Task: estimate the PBEsol result for the point defect As(N) in Nb2CN (space group Cmc2_1) (1-in-8 replacement).
Answer: ΔE_sub 3.97 eV

Task: estimate the r²SCAN result for Sr3MnNi2O9 (space group P-3m1).
Answer: density of electronic states g(E) within roughly 0.4 eV on either side of the Fermi level 0.792 states/eV per atom, DOS spin polarization near EF -18.13 % and largest local spin magnetic moment μ_spin 2.690 Bohr magnetons

Task: estimate the PBE0+SOC result for the point defect As(Ga)[0] (site 4 of 4) in InGa4P4As (space group R3m) (calculated in a cell of 30 atoms).
Answer: calculated maximum gap around the Fermi energy 1.291 eV and calculated HOMO-LUMO gap 1.291 eV

Q: What does HSE06 give for the (11-20) surface of MgLa2VO6 (space group R-3) (11.1 Å film) (remark: doubtful: the result may have an error that comes from the set-up or the analysis)?
A: The largest local spin magnetic moment μ_spin is 0.814 Bohr magnetons.

Q: What does PBEsol give for YRh4Ga2Al (space group R-3m)?
A: The incompressibility is 168 GPa.

Task: estimate the r2SCAN+D3(BJ) result for HfTi2Te4Se2 (space group C2/c).
Answer: E_form -1.03 eV per atom

Task: estimate the r2SCAN+D3(BJ)-ATM result for La5PAs4(010) surface (space group Immm) (9.1 Å thick).
Answer: E_vac − E_CBM 3.65 eV

Q: What does PBEsol give for the point defect Ta(W) (site 5 of 5) in W5MoIr5Cu (space group Pm) (1-in-10 replacement)?
A: The density of electronic states g(E) within roughly 0.4 eV on either side of the Fermi level is 0.606 states/eV per atom.

Task: estimate the LDA result for Sr5Si4(010) surface (space group C2/m) (7.2 Å thick).
Answer: calculated bandgap 0.00 eV

Q: What does HSE06 give for the point defect W(Ge) in germanium(IV) selenide (space group I-42d) (1-in-10 replacement)?
A: The ΔE_sub is 1.39 eV.

Task: estimate the PBEsol result for Ga5Al2N5As2 (space group Cm).
Answer: E_form -0.48 eV per atom

Task: estimate the PET-OMAD-S (machine-learned potential) result for the point defect Hf(Ti) (site 1 of 2) in Ti2MoC3 (space group Pnma) (1-in-16 replacement).
Answer: ΔE_sub 0.24 eV

Q: What does r²SCAN give for the point defect Zn(Cu) in SrLaCuTe3 (space group Cmcm) (1-in-6 replacement)?
A: The ΔE_sub is 0.44 eV.

Task: estimate the vdW-DF-cx result for CsRbCd8P4Bi2 (space group C2/m) (remark: doubtful: it includes the strain energy of another functional's geometry).
Answer: E_form -0.13 eV per atom

Task: estimate the LDA result for Pb4SnSe2Te3 (space group Imm2) (remark: doubtful: it includes the strain energy of another functional's geometry).
Answer: E_form -0.36 eV per atom

Task: estimate the PBEsol result for CsRbNa2Cu2P2 (space group Pm).
Answer: crystal density 3.542 g cm⁻³, average nearest-neighbor distance 2.709 Å, lattice constant a 6.256 Å, unit cell dimension b 5.255 Å, lattice parameter c 6.566 Å and ∠(a, c) of the conventional cell 100.1 degrees